First-principles data

hydroxylated α-cristobalite SiO2(101) with 4.9 single silanols per nm², reaction O-W(NtBu)2(NMe2)* + OH → O-W(NtBu)2(OH)* + NMe2 (ligand's substitution by a radical; following O-H* + W(NtBu)2(NMe2)2 → O-W(NtBu)2(NMe2)* + HNMe2; the grafted W is bonded to one O of the surface), 1.63 nm² cell by transition-state theory on r2SCAN+rVV10 (remark: not checked against measurements; depends on whether the radical takes a hydrogen bond; the products lie above the transition state; the surface has already gained unpaired spins) → log10 of the rate coefficient in s⁻¹ for crossing the barrier out of the adsorbed state at 100 °C 7.1, log10 of the rate coefficient in s⁻¹ for crossing the barrier out of the adsorbed state at 200 °C 8.5, log10 of the rate coefficient in s⁻¹ for crossing the barrier out of the adsorbed state at 300 °C 9.4, log10 of the rate coefficient in s⁻¹ for crossing the barrier out of the adsorbed state at 400 °C 10.1